Computed values

At the r2SCAN+rVV10 level, AuCN (P6mm) shows a volume of 16 Å³/atom. According to r²SCAN, ordered Cd0.25Zn0.75O (P3m1) has a volume of 13 Å³/atom. At the r2SCAN+U level, V2Ni2O7 (C2/m) shows a density of 4.24 g/cm³ and an energy above competing phases of 51 meV/atom. According to the study of a defect in HSE06 (with r2SCAN's lattice and size correction), F on O's site in Ba3W2O9 (R-3c) has a defect's donor level by HSE06, below the conduction-band bottom of 1.48 eV, a defect's acceptor level by HSE06, above the valence-band top of 3.85 eV and a defect's deepest level by HSE06, from the nearer band edge of 1.48 eV. According to r2SCAN+rVV10, a Vac_O^{×} center in BaAg2MnAs2O8 (P-3) (oxygen-rich environment) has a defect formation energy of 2.3 eV. According to r²SCAN, the (201) surface of ScTa3C4 (Cmmm) has a surface energy of 1.7 J/m2. At the GGA-PBEsol level, the (01-15) face of Ni6HfSi4 (R-3m) (spin-paired calculation) shows a surface energy of 2.2 J/m2. According to r²SCAN, a Vac_Sr^{×} center in GaSr3P3 (Cmce) has a change of the net moment by a vacancy of 0.00 μB. At the r2SCAN+rVV10 level, Ba2Ca2P2O (I4/mmm) shows a bulk modulus of 55 GPa. According to r²SCAN, y-Y2Si2O7 has an energy of formation of -3.5 eV/atom. According to r²SCAN, Ca2Rh2Zn (Immm) has a spin polarisation of the current, negative for the minority spin of 0.00 %, a lowest plasma frequency of any direction of 3.01 eV, a highest plasma frequency of any direction of 4.78 eV, a resistivity times mean free path of 17.7 10⁻¹⁶ Ω m², a resistivity times mean free path, along the best axis of 13.7 10⁻¹⁶ Ω m² and a resistivity times mean free path, along the worst axis of 28.1 10⁻¹⁶ Ω m². At the the study of adsorption in HSE06+D4 (starting from r2SCAN's structures) level, the (10-11) face of Nb3TiO6 (R-3) shows an adsorption energy of CO by HSE06+D4 of -0.65 eV, an adsorption energy of H2O by HSE06+D4 of -1.24 eV and an adsorption energy of CO less that of H2O by HSE06+D4 of 0.59 eV.